{"compound": "Y4C5(110) deposited on ZnSiO3(110)", "method": "r2SCAN+rVV10", "remark": "this method failed a lab check: work of separation", "W_sep [J/m²]": 1.73}
{"compound": "I4/mmm Ba2ZrO4(001) on P-4m2 AlInP2(100) [zincblende (110)]", "method": "r2SCAN+rVV10", "W_sep [J/m²]": 0.81, "smallest cross-interface atomic separation [Å]": 1.73, "interfacial dipole energy [eV]": -2.63}
{"compound": "AgAlO2(10-10) deposited on RbSmS2(10-14)", "method": "r2SCAN+rVV10", "W_sep [J/m²]": 0.82, "smallest cross-interface atomic separation [Å]": 2.31, "interfacial dipole energy [eV]": 0.79}
{"compound": "Zn(0001) on a LaScO3(100) (orthorhombic perovskite type) substrate", "method": "r2SCAN+rVV10", "remark": "this method failed a lab check: a work of adhesion's change between two substrates", "W_sep [J/m²]": 0.78, "work of adhesion W_ad (at most 2γ_metal) [J/m²]": 0.78}
{"compound": "Cs2PbCl6(100) deposited on rhombohedral Ga2O3(01-12)", "method": "r2SCAN+rVV10", "W_sep [J/m²]": 0.28, "smallest cross-interface atomic separation [Å]": 2.59, "interfacial dipole energy [eV]": -1.53}
{"compound": "Ni3P(110) deposited on BeS(110)", "method": "r2SCAN+rVV10", "remark": "this method failed a lab check: work of separation", "W_sep [J/m²]": 0.80}
{"compound": "AlGaN2(100) [wurtzite (11-20)] deposited on cubic LaAlO3(100)", "method": "r2SCAN+rVV10", "W_sep [J/m²]": 3.11, "smallest cross-interface atomic separation [Å]": 1.84, "interfacial dipole energy [eV]": 1.48}
{"compound": "HgCdO2(11-1) deposited on InGaP2(100) [zincblende (110)]", "method": "r2SCAN+rVV10", "W_sep [J/m²]": 1.02, "smallest cross-interface atomic separation [Å]": 1.61, "interfacial dipole energy [eV]": -0.44}
{"compound": "Pa(101) deposited on CuAl(10-1)", "method": "r2SCAN+rVV10", "W_sep [J/m²]": 3.10, "smallest cross-interface atomic separation [Å]": 2.82, "ΔΦ (Pa relative to CuAl) [eV]": -0.85}
{"compound": "Ag2ZnSiO4(010) deposited on tetragonal ZrO2(100)", "method": "r2SCAN+rVV10", "W_sep [J/m²]": 1.82, "smallest cross-interface atomic separation [Å]": 1.95, "interfacial dipole energy [eV]": 0.62}
{"compound": "PdGa(100) deposited on Si(100)", "method": "r2SCAN+rVV10", "remark": "this method failed a lab check: work of separation", "W_sep [J/m²]": 1.90}
{"compound": "ZnCl2 (2L)", "method": "r2SCAN+rVV10", "work of separation W_sep [J/m²]": 0.195, "k_s [GPa/nm]": 21.7, "interlayer gap measured between outermost atom centers [Å]": 2.619}
{"compound": "Pnma PtSi(100) on Cmc21 Al4CO4(010)", "method": "r2SCAN+rVV10", "remark": "this method failed a lab check: work of separation", "W_sep [J/m²]": 1.18}
{"compound": "NdZn(110) deposited on Rb2PtC2(10-10)", "method": "r2SCAN+rVV10", "remark": "this method failed a lab check: work of separation", "W_sep [J/m²]": 0.42}
{"compound": "InGaSb2(100) [zincblende (110)] deposited on rhombohedral LaAlO3(10-14)", "method": "r2SCAN+rVV10", "W_sep [J/m²]": 0.69, "smallest cross-interface atomic separation [Å]": 2.20, "interfacial dipole energy [eV]": 0.57}
{"compound": "Rh(110) deposited on CdZnTe2(100) [zincblende (110)]", "method": "r2SCAN+rVV10", "remark": "this method failed a lab check: work of separation", "W_sep [J/m²]": 2.47}